DFT results

We ran DFT (PBEsol) on a freestanding sheet of GaTlSSe (remark: doubtful) and found that its ionization energy is 5.07 eV. When a freestanding sheet of BiSbSeTe2 (uniaxial strain ε_yy = +3.2%, y in-plane and ⊥ shortest lattice vector) is calculated with RPBE+D3 (remark: doubtful), the ionization energy is 5.19 eV. When a freestanding sheet of ZrHfS2Se2 is calculated with DFT (PBE), the ionization energy is 5.88 eV. When a freestanding sheet of magnesium thioaluminate is calculated with SCAN, the ionization energy is 5.57 eV.